First-principles data

With AM05, we obtain for AlNi3Fe3Sb [Amm2, No. 38] a near-Fermi-level density of states (DOS, window half-width ≈ 0.2 eV) of 0.816 states/eV per atom, a spin polarisation of the electronic states near the Fermi level of -31.63 % and a maximum local spin moment of 1.986 Bohr magnetons.
Calculations on InSc4N5 [C2/m, No. 12] (under uniaxial strain of -1% in the [010] direction) with PBE yield a computed direct band gap of 1.348 eV.